DFT results

PBEsol+SOC gives a (0001) film of CoNi2 (approx. thickness: 12 Å, orientation: {111} (parent cubic basis), substitution: Pt for outermost Ni) a density of states within about 0.2 eV of the Fermi level of 1.135 states/eV per atom, a largest spin moment on one atom of 1.767 μB and a largest orbital moment on one atom, in size of 0.081 μB.
DFT-HSE06 predicts that a Zr-for-Sc substitution in CoIr2Sc3Sn3 (P-62m, No. 189) (1/9 substitution) has a density of states within about 0.4 eV of the Fermi level of 0.230 states/eV per atom, a spin polarisation near the Fermi level of -13.82 %, a net spin moment of the cell of 1.734 μB and a largest spin moment on one atom of 1.058 μB.